spin-polarised G₀W₀@r2SCAN+U predicts that Ni4 O8 Sr1 (space group R-3m, no. 166) (start: r²SCAN+U) has a G0W0 quasiparticle energy of the lowest unoccupied d level measured from E<sub>C</sub> (r2SCAN+U start) of 0.00 eV.